First-principles data

Q: What does r2SCAN meta-GGA give for Ru substituting for Ni at the Σ3 (112)[1-10] symmetric tilt grain boundary in CsCl-type NiAl (substituting on the most compressed Ni site, one solute atom per 0.80 nm²) (remark: not checked against measurements)?
A: The E_seg relative to a substitutional site in bulk NiAl (negative if bound) is -0.06 eV.